| compound | symmetry | theory | electronic density of states near the Fermi level (within about 0.4 eV) [states/eV per atom] | polycrystalline shear modulus in the Voigt-Reuss-Hill approximation [GPa] | E_VRH [GPa] | energy of mixing ΔE_mix (reference states: Zr₄SiC₂ and Hf₄SiC₂, both in space group Cmcm) [meV atom⁻¹] | ν_VRH | polycrystalline P-wave velocity [km s⁻¹] |
|---|---|---|---|---|---|---|---|---|
| Zr₃HfSiC₂ | No. 63 | r²SCAN | 0.430 | 105.8 | 263.3 | 4.715 | 0.245 | 6.469 |